Calculated properties

According to HSE06, SrY2Te4 (P2/m, monoclinic) has a theoretical least direct gap of 1.33 eV.